Simulation summary

rhombohedral LaYAl2O6 (R32, no. 155), -3% uniaxial strain along [0001] by MACE-MPA-0 (machine-learned potential) → energy relative to the unstrained cell 10.78 meV/atom, uniaxial stress, positive in tension -10.85 GPa
monoclinic ordered PbSe0.6Te0.4 (C2/m, no. 12), +1% biaxial strain in the (001) plane by DFT (PBEsol) → energy relative to the unstrained cell 1.698 meV/atom, mean in-plane stress, positive in tension 0.905 GPa
orthorhombic ordered Ge0.5Si0.5O2 (Cmmm, no. 65), +3% shear strain between [001] and [010] by DFT (PBE) → energy relative to the unstrained cell 3.692 meV/atom, shear stress 4.447 GPa
anti-CdCl2-type dicesium oxide, -2.25% biaxial strain in the (0001) plane by PET-MAD-S 1.6 (machine-learned potential) (remark: doubtful: it relaxed to a cell whose proportions differ from the given one's by over 8%) → energy relative to the unstrained cell 1.667 meV/atom, mean in-plane stress, positive in tension -0.384 GPa
monoclinic CoNiGeSi (P21, no. 4), +2% biaxial strain in the (001) plane, other dimensions held by PET-MAD-S 1.6 (machine-learned potential) → energy relative to the unstrained cell 9.920 meV/atom, mean in-plane stress, positive in tension 6.479 GPa
monoclinic Ba2SrTi3O9 (Cm, no. 8), +2.25% biaxial strain in the (001) plane by SevenNet-l3i5 (machine-learned potential) → energy relative to the unstrained cell 4.358 meV/atom, mean in-plane stress, positive in tension 2.258 GPa
2H-indium monoarsenide, +2.4% biaxial strain in the (11-20) plane, other dimensions held by DFT-LDA → energy relative to the unstrained cell 12.88 meV/atom, mean in-plane stress, positive in tension 3.030 GPa
beta-quartz silicon(IV) oxide, +1.5% uniaxial strain along [1-100], other dimensions held by non-SCC DFTB (tight binding) → energy relative to the unstrained cell 1.898 meV/atom, uniaxial stress, positive in tension 3.117 GPa